{"compound": "Nb5W2", "space_group": "R-3m", "method": "GGA-PBEsol", "average volume per atom [Å3/atom]": 16.9}